Calculated properties

vdW-DF-C09 predicts that a neutral O vacancy (site 2 of 2) in Sc2GaAlO6 (R3) (40-atom cell, from the pure elements) (remark: doubtful: it includes the strain energy of another functional's geometry) has a defect formation energy of 5.8 eV.
PET-OMAD-S (machine-learned potential) gives a neutral B interstitial in MgPt2In3 (R3m) (24-atom cell, from the pure elements) a defect formation energy of 2.1 eV.
HSE06 hybrid DFT predicts that a 2D sheet of Bi1 Sb1 Se3 (C2/m) (1 layer) has an electron affinity of 4.7 eV.
HSEsol predicts that B substituting for Sn in zinc-blende SnC (F-43m) (12.5% B) (remark: doubtful) has a net spin moment of the cell of 0.408 μB and a largest spin moment on one atom of 0.033 μB.
optB88-vdW predicts that the point defect Zr_V in cubic vanadium monocarbide (1 in 16) has a density of states within about 0.4 eV of the Fermi level of 0.558 states/eV per atom.
DFT (PBEsol) gives a (11-20)-oriented surface of Al2 As3 Ga2 Sb1 (R3m) (8.2 Å film) a surface energy of 0.7 J/m2.
PBE+D3(BJ) gives a neutral H interstitial in 1T-NbS2 (P-3m1) (under +1% of biaxial strain in the (0001) plane, 27-atom cell) a largest shift of a host atom of 0.406 Å.
DFT (PBEsol) predicts that a (010)-oriented surface of In1 N5 Sc4 (Immm) (4.5 Å film) has a theoretical band gap of 1.0 eV.